InZnF6 (space group R-3, rhombohedral) by r2SCAN meta-GGA (remark: without LO-TO splitting) => highest zone-center phonon frequency 549 cm⁻¹
Ta3AlC2 (space group P63/mmc), +1.5% uniaxial strain along [1-100] by PET-OMAD-S (machine-learned potential) (remark: without LO-TO splitting) => highest zone-center phonon frequency 654 cm⁻¹
Pb4S2SeTe (space group Cm, monoclinic) by MACE-MPA-0 (machine-learned potential) (remark: doubtful: it relaxed to a cell whose proportions differ from the given one's by over 8%; without LO-TO splitting) => highest zone-center phonon frequency 187 cm⁻¹
K2HOCl (space group P21/m, monoclinic), uniaxial strain ∥ [001]: +2%, transverse dimensions constant by DFT (PBEsol) (remark: without LO-TO splitting) => highest zone-center phonon frequency 3646 cm⁻¹
SnSc2Mg (space group P4/mmm, tetragonal) by PET-OMat-S (machine-learned potential) (remark: without LO-TO splitting) => highest zone-center phonon frequency 260 cm⁻¹
CrYF6 (space group R-3, rhombohedral), lattice parameters set to BiCrF6 values by PET-OMat-S (machine-learned potential) (remark: doubtful: it relaxed to a cell whose proportions differ from the given one's by over 8%; without LO-TO splitting) => highest zone-center phonon frequency 601 cm⁻¹
VPd7 (space group I4/mmm), -1% uniaxial strain along [110] by DFT (PBEsol) (remark: without LO-TO splitting) => highest zone-center phonon frequency 229 cm⁻¹
CsRbS2 (space group Imm2) by r2SCAN meta-GGA (remark: without LO-TO splitting) => highest zone-center phonon frequency 481 cm⁻¹
Mo4Ta (space group R-3m, rhombohedral) by PET-OMat-S (machine-learned potential) (remark: without LO-TO splitting) => highest zone-center phonon frequency 234 cm⁻¹
ordered Ga0.5Al0.5Te (space group P-6m2, hexagonal) by r2SCAN+D3(BJ) (remark: without LO-TO splitting) => highest zone-center phonon frequency 441 cm⁻¹
ZnRh2NiC (space group P4/mmm) by HSE06 hybrid DFT (remark: without LO-TO splitting) => highest zone-center phonon frequency 522 cm⁻¹
Ta6NiPt3 (space group Amm2), +1.5% biaxial strain in the (100) plane by DFT (PBEsol) (remark: without LO-TO splitting) => highest zone-center phonon frequency 184 cm⁻¹
TiTe2 (space group P63/mmc) by rVV10 (remark: without LO-TO splitting) => highest zone-center phonon frequency 255 cm⁻¹
Sc2Ag2C (space group R-3m) by PET-OMat-S (machine-learned potential) (remark: without LO-TO splitting) => highest zone-center phonon frequency 484 cm⁻¹
KRbMg3GeP4 (space group P2), -2.4% uniaxial strain along [001] by PET-MAD-S 1.6+D3(BJ) (machine-learned potential) (remark: without LO-TO splitting) => highest zone-center phonon frequency 389 cm⁻¹
Au4Pd2Ba (space group I4/mmm, tetragonal) by DFT (PBEsol) (remark: without LO-TO splitting) => highest zone-center phonon frequency 195 cm⁻¹
Sc3Cu2Zn (space group P4/mmm) by DFT (PBEsol) (remark: without LO-TO splitting) => highest zone-center phonon frequency 237 cm⁻¹
ordered In0.6Al0.4Sb (space group R3m, rhombohedral) by DFT (PBEsol) (remark: without LO-TO splitting) => highest zone-center phonon frequency 312 cm⁻¹
AlGa3AsSb3 (space group Pmm2, orthorhombic), -1.2% biaxial strain parallel to (100) by SevenNet-0 (machine-learned potential) (remark: without LO-TO splitting) => highest zone-center phonon frequency 296 cm⁻¹
Sc3ZrCu2 (space group P4/mmm), +2.4% biaxial strain in the (001) plane, other dimensions held by DFT (PBEsol) (remark: without LO-TO splitting) => highest zone-center phonon frequency 213 cm⁻¹
PtNi2Al3 (space group P4/mmm) by HSE06 hybrid DFT (remark: without LO-TO splitting) => highest zone-center phonon frequency 342 cm⁻¹
CuSiSO2 (space group Pmc21, orthorhombic), at a pressure of 4 GPa by rVV10 (remark: without LO-TO splitting) => highest zone-center phonon frequency 915 cm⁻¹
TiAl3-type Pd3In (space group I4/mmm) by HSE06 hybrid DFT (remark: without LO-TO splitting) => highest zone-center phonon frequency 200 cm⁻¹
cubic Sr2Si (space group Fm-3m) by r2SCAN meta-GGA (remark: without LO-TO splitting) => highest zone-center phonon frequency 186 cm⁻¹